Within HSE, Ca$_2$BiVO$_6$ [Cmc2$_1$, no. 36] is found to have a calculated lowest direct bandgap of 4.37 eV, a D$_{calc}$ of 4.86 g cm⁻³ and a signed distance to the hull of all other phases (positive above) of -38 meV per atom.